First-principles data

Formula; Case; Functional; Remark; Result
InGaZnO4 (amorphous, quench rate = 3 K/ps); Ga atom (bonded to 5 O at 1.85 to 2.13 Å), sample 5, generated by quenching, no defect introduced; LAK on r2SCAN geometries; "such values missed their lab check; a learned potential made the glass"; ⁷¹Ga quadrupolar coupling constant C_Q 25.9 MHz
gaseous RuEt⁺; triplet, rearranged, cation of: ethylruthenium; ωB97X-D3(BJ); -; "Ru Hirshfeld charge 0.74 e; Hirshfeld ρ_s(Ru) 1.99"
the gas-phase dissociation PtMe → Pt + CH3; -; B2GP-PLYP-D3(BJ)//ωB97X-D3(BJ); "not checked against measurements; a ground state's spin is unsure"; bond dissociation energy D_0 2.98 eV
amorphous HfO2 with 6.7×10¹⁴ OH/cm²; "reaction O-H* + Hf(NEtMe)4 → O-Hf(NEtMe)3* + HNEtMe (Hf(NEtMe)4 = tetrakis(ethylmethylamido)hafnium) at a full inhibitor layer of butylphosphonic acid (bound by BuPO3H2 + OH* → PC4H10O3* + H2O; 3.3 per nm²), less one molecule per cell,, surface cell area 1.19 nm²"; rev-vdW-DF2//r2SCAN+rVV10; "not checked against measurements; one patch of a glass that a learned potential made"; "apparent activation energy relative to the separated reactants -0.72 eV; activation barrier from the adsorbed state 0.44 eV; ΔE‡ shift of the TS level by the inhibitor (inhibited − uninhibited, best site on each) 1.04 eV; energy change of reaction from isolated reactants to adsorbed products -0.77 eV; energy of the separated products relative to the separated reactants -1.25 eV"
indium zinc oxide (amorphous, 1 In per 2 Zn); "In atom (neighbours O at 2.04, 2.08, 2.19, 2.19 and 2.24 Å; nearest metal Zn at 3.03 Å; 2.77 Å from the defect) at interstitial H (charge +1; as a hydroxyl; nearest metals Zn at 2.5 Å, In at 2.5 Å, In at 2.7 Å, In at 2.7 Å and In at 2.8 Å)"; LAK ΔSCF on r2SCAN geometries; "not checked against measurements; a learned potential made the glass; without the cell's charged background, about 0.2 eV higher per unit of positive charge"; In 3d core-level binding energy shift relative to the In average in the defect-free film 0.00 eV
monoclinic HfO2(010) sandwiched between TiN(001) electrodes with an excess of 3.7 O atoms/nm²; "O atom (bonded to 1 Ti at 1.97 Å and 3 Hf at 2.10 to 2.82 Å; 3.1 Å from the defect's centre; 2.1 Å into the monoclinic HfO2(010) from the electrode's outer plane) at an N vacancy (in the electrode's outer plane) in a stack"; r2SCAN; one small model of the interface; "ground-state net Bader charge on the oxygen atom -1.33 e; core-hole-induced increase in on-site electron occupation for bands within about 1 eV of E_F -0.01"
amorphous SiO_x (x = 1.75) in a supercell of composition Si40O70; reaction Si-O + H2O → Si-OH + H-O of one molecule with one Si-O bond, scission of a representative 1.62 Å bond, with 4 O around the attacked silicon and 2 Si subtending 125° at the leaving oxygen; PBE0-D3(BJ) on r2SCAN+rVV10 geometries; "not checked against measurements; the glass is a bond-switching model"; reactant complex energy with respect to the isolated molecule and the empty glass -0.42 eV
Ru(0001), with a quarter layer of O in hcp hollows (2×2); "surface Ru atom (bonded to O and 9 Ru, and to B of the adsorbate; 1.1 Å below the adsorbate-free surface's top heavy atom) beside intact adsorbed BCl3, coverage 0.99 per nm²"; r2SCAN ΔSCF on r2SCAN+rVV10 geometries; "its lab check passed, but had no case like this; at best metastable, as a reacted form is lower"; "BE(Ru 3d5/2) relative to the Fermi edge with single-line experimental calibration 279.92 eV; ruthenium 3d5/2 core-electron binding energy shift (ΔCEBE) from the same level in the substrate -0.07 eV; Ru 3d5/2 XPS shift due to initial-state effects, measured from the substrate's own peak -0.11 eV; Ru 3d5/2 XPS shift due to final-state effects, measured from the substrate's own peak 0.04 eV"